{"compound": "hydroxylated α-Al2O3(0001), with 15.3 bridging OH per nm²", "system": "band of the Al-O stretch of OH bonded to two Al and Hf (mixed with the skeletal bend at Al bonded to six O; motion of the slab's own bonds; one mode per cell) at the reacting site after the step O-H* + HfI4 → O-HfI3* + HI, 1.4 nm² cell", "method": "DFT-PBEsol", "remark": "such values missed their lab check in r2SCAN+rVV10; the product may have lower forms; less sure, as it couples to atoms that were held", "harmonic frequency [cm-1]": 613}
{"compound": "ordered Hf₀.₅Zr₀.₅O₂", "space_group": "Pc", "system": "substitutional Ta impurity at the Hf site adjacent to an interstitial H atom, polar orthorhombic phase, Hf and Zr in alternate (001) planes, charge 0, C1 symmetry, local vibrational mode: the 3rd highest of 3", "method": "DFT-r2SCAN", "harmonic vibrational frequency [cm-1]": 1195, "harmonic vibrational frequency of the deuterated defect (H → D) [cm-1]": 879}
{"compound": "β-Si₃N₄(0001) with NH₂ and NH coverages of 6.0 and 6.0 nm⁻²", "system": "band of the symmetric N-H stretch of weakly hydrogen-bonded NH2 bonded to Si (4 modes per cell) at the reacting site before the step N-H* + Hf(MeCp)2Me(OMe) → N-Hf(MeCp)2(OMe)* + CH4, A_cell = 1.5 nm²", "method": "rev-vdW-DF2", "remark": "such values missed their lab check in r2SCAN+rVV10", "harmonic vibrational frequency (intensity-weighted average) [cm-1]": 3391}
{"compound": "gaseous SFCl⁻", "system": "doublet, anion of: chlorofluorosulfur", "method": "ωB97X-D3(BJ)", "harmonic frequency ω_1 (of 3 modes, lowest first) [cm-1]": 100, "harmonic frequency ω_2 (of 3 modes, lowest first) [cm-1]": 224, "harmonic frequency ω_3 (of 3 modes, lowest first) [cm-1]": 528}
{"compound": "hydroxylated MgO(111), with 13.1 bridging OH per nm²", "system": "band of the Hf-O stretch of O bonded to Hf and three Mg (mixed with the skeletal bend at Mg bonded to six O; bend of OH bonded to three Mg; one mode per cell) at the reacting site after the step O-H* + HfCl4 → O-HfCl3* + HCl, A_cell = 0.9 nm²", "method": "rev-vdW-DF2", "remark": "such values missed their lab check in r2SCAN+rVV10; the product may have lower forms", "harmonic frequency [cm-1]": 697}
{"compound": "H-terminated Si(100)-(2×1) (one H per dimer atom)", "system": "band of the antisymmetric B-Cl stretch of Cl bonded to B (one mode per cell) at the reacting site after the step Si-H* + BCl3 → Si-BCl2* + HCl, A_cell = 1.2 nm²", "method": "r2SCAN+rVV10", "remark": "the product may have lower forms", "harmonic frequency [cm-1]": 879}
{"compound": "alpha-quartz SiO₂", "space_group": "P3₂21", "system": "substitutional Sn impurity at the Si site adjacent to an O interstitial, charge +2, C1 symmetry, local vibrational mode: the only one, mainly a stretch of O-O", "method": "HSE06 at r2SCAN's lattice", "remark": "its lab check passed, but had no case like this", "harmonic vibrational frequency [cm-1]": 1642}
{"compound": "4H-SiC", "system": "interstitial N atom adjacent to an interstitial N atom, 4H polytype, charge 0, C1 symmetry, local vibrational mode: the highest of 5 found about its light atoms, shared by the defect's N and N", "method": "PBEsol at r2SCAN's lattice", "harmonic vibrational frequency [cm-1]": 1312}
{"compound": "clean AlAs(110)", "system": "band of the bend of AsH bonded to Al and C (the higher in wavenumber of 2 such; one mode per cell) at the reacting site after the step AsH2C(CH3)3(g) → AsHC(CH3)3* + H* (at two bonded surface atoms (bare Al and bare As)), A_cell = 1.4 nm²", "method": "rev-vdW-DF2", "remark": "the product may have lower forms", "harmonic frequency [cm-1]": 700}
{"compound": "bixbyite In2O3", "space_group": "Ia-3", "system": "vacancy of O next to interstitial H, charge +1, C1 symmetry, local vibrational mode: the 3rd highest of 3", "method": "RPBE at r2SCAN's lattice", "remark": "the H fills the vacancy; may lie within the host's longitudinal optical band", "harmonic vibrational frequency [cm-1]": 663}
{"compound": "HfO₂", "space_group": "Pca2₁", "system": "substitutional Si impurity at the Hf site adjacent to an interstitial H atom, charge -1, C1 symmetry, local vibrational mode: the 6th highest of 6, mainly a stretch of O-Si", "method": "DFT-r2SCAN", "remark": "its lab check passed, but had no case like this; may lie within the host's longitudinal optical band", "harmonic vibrational frequency [cm-1]": 829, "harmonic vibrational frequency with silicon-30 substituted for the defect's silicon-28 atom [cm-1]": 821, "harmonic LVM frequency with one ¹⁶O located 1.67 Å from the defect Si replaced by ¹⁸O [cm-1]": 804}
{"compound": "GaN(0001) covered by 3/4 ML OH + 1/4 ML H₂O at Ga atop sites", "system": "band of the scissor of OH2 bonded to Ga (the lower in wavenumber of 2 such; 2 modes per cell), A_cell = 1.0 nm²", "method": "r2SCAN+rVV10", "remark": "the slab has an unscreened polarization field", "harmonic vibrational frequency (intensity-weighted average) [cm-1]": 1540, "vibrational wavenumber in the harmonic approximation with hydrogen exchanged for deuterium [cm-1]": 1119}
{"compound": "fully passivated Ge(100)-2×1 with one OH on each dimer atom along one side of the row and one H on each along the other", "system": "band of the symmetric C-H stretch of CH3 bonded to N (6 modes per cell) at the reacting site after the step O-H* + Hf(NMe2)4 → O-Hf(NMe2)3* + HNMe2, A_cell = 1.3 nm²", "method": "DFT-PBEsol", "remark": "the product may have lower forms", "harmonic vibrational frequency (intensity-weighted average) [cm-1]": 2864}
{"compound": "cubic diamond (C)", "system": "substitutional N adjacent to an interstitial H atom, charge 0, C3v symmetry, local vibrational mode: the highest of 2, mainly a stretch of C-H", "method": "PBEsol at r2SCAN's lattice", "harmonic vibrational frequency [cm-1]": 3263}
{"compound": "monoclinic ZrO₂", "system": "substitutional Si impurity at the Zr site adjacent to an interstitial H atom, charge +1, C1 symmetry, local vibrational mode: the 2nd highest of 6, a bend or wag of H across its bond to O", "method": "RPBE at r2SCAN's lattice", "harmonic vibrational frequency [cm-1]": 1066}
{"compound": "ZnTe", "system": "substitutional N impurity at the Te site adjacent to an interstitial H atom, charge 0, C3v symmetry, local vibrational mode: the 3rd highest of 5, 2-fold degenerate", "method": "RPBE at r2SCAN's lattice", "harmonic wavenumber for a supercell of 64 lattice sites with single-k-point sampling [cm-1]": 474}
{"compound": "gaseous RhClBr2", "system": "name: dibromochlororhodium", "method": "ωB97X-D3(BJ)", "remark": "a ground state's spin is unsure", "harmonic frequency ω_1 (of 6 modes, lowest first) [cm-1]": 73, "harmonic frequency ω_2 (of 6 modes, lowest first) [cm-1]": 83, "harmonic frequency ω_3 (of 6 modes, lowest first) [cm-1]": 90, "harmonic frequency ω_4 (of 6 modes, lowest first) [cm-1]": 306, "harmonic frequency ω_5 (of 6 modes, lowest first) [cm-1]": 323, "harmonic frequency ω_6 (of 6 modes, lowest first) [cm-1]": 438}
{"compound": "HfSiO₄", "space_group": "I4₁/amd", "system": "interstitial H atom, charge -1, C2h symmetry, local vibrational mode: the 2nd highest of 2, a bend or wag of H across its bonds to Si and Si", "method": "HSE06 at r2SCAN's lattice", "harmonic vibrational frequency [cm-1]": 1450}
{"compound": "gaseous SeO2Br", "system": "name: bromodioxoselenium", "method": "ωB97X-D3(BJ)", "harmonic frequency ω_1 (of 6 modes, lowest first) [cm-1]": 184, "harmonic frequency ω_2 (of 6 modes, lowest first) [cm-1]": 204, "harmonic frequency ω_3 (of 6 modes, lowest first) [cm-1]": 291, "harmonic frequency ω_4 (of 6 modes, lowest first) [cm-1]": 352, "harmonic frequency ω_5 (of 6 modes, lowest first) [cm-1]": 951, "harmonic frequency ω_6 (of 6 modes, lowest first) [cm-1]": 956}
{"compound": "cubic Y₂O₃", "space_group": "Ia-3", "system": "substitutional Al impurity at the Y site adjacent to a substitutional Zr impurity at the Y site, charge -1, C1 symmetry, local vibrational mode: the only one found about its light atoms, mainly a stretch of O-Al", "method": "DFT-r2SCAN", "remark": "its lab check passed, but had no case like this; the structure may be metastable in r2SCAN", "harmonic vibrational frequency [cm-1]": 659, "harmonic LVM frequency with one ¹⁶O located 1.82 Å from the defect Al replaced by ¹⁸O [cm-1]": 643}
{"compound": "clean W(110) surface", "system": "band of the in-plane vibration of H bonded to three W (mixed with the up-and-down vibration of H bonded to three W; the higher in wavenumber of 2 such; 2 modes per cell) at the reacting site after the step H2 → H* + H* (H2 dissociates at a bond to H), A_cell = 1.1 nm²", "method": "DFT-PBEsol", "remark": "such values missed their lab check in r2SCAN+rVV10; the product may have lower forms", "harmonic vibrational frequency (intensity-weighted average) [cm-1]": 837}
{"compound": "AlN(0001) covered by 3/4 ML NH₂ + 1/4 ML NH₃ at Al atop sites", "system": "band of the symmetric N-H stretch of weakly hydrogen-bonded NH2 bonded to Al (6 modes per cell), A_cell = 1.0 nm²", "method": "rev-vdW-DF2", "remark": "the slab has an unscreened polarization field", "harmonic vibrational frequency (intensity-weighted average) [cm-1]": 3374}